Computed values

Crystal; Space group; Case; Functional; Mean distance from S to its 5 nearest neighbours [Å]; Mean distance from Se to its 5 nearest neighbours [Å]
Pb3SeSI2; Cm; 1 + 1 superlattice; r2SCAN; 2.933; 3.012